Simulation summary

Crystal	Symmetry	System	Theory	Remark	a-axis lattice thermal conductivity [W m-1 K-1]	Phonon thermal conductivity along b [W m-1 K-1]	Lattice thermal conductivity along [001] [W m-1 K-1]
Mn$_{2}$CrSe$_{3}$S	Cm, #8	300 K	DFT-r2SCAN	metallic, and in good metals electrons carry most of the heat; the lattice part leaves out scattering by electrons, so may be too high	1.6	2.4	1.7